When Y2Pt3Zn (R-3m) is calculated with AM05, the formation energy from the elements is -1.01 eV per atom.

When RbLiTe (P-6m2, hexagonal) is calculated with RPA@r2SCAN (remark: doubtful: it includes the strain energy of another functional's geometry), the formation energy from the elements is -1.22 eV per atom.

We ran DFT (PBEsol) on Cu3MoAs2 (P-4m2, tetragonal) and found that its formation energy from the elements is 0.00 eV per atom.

We ran rev-vdW-DF2 on LuTiGe4 (Amm2, orthorhombic) (remark: doubtful: it includes the strain energy of another functional's geometry) and found that its formation energy from the elements is -0.52 eV per atom.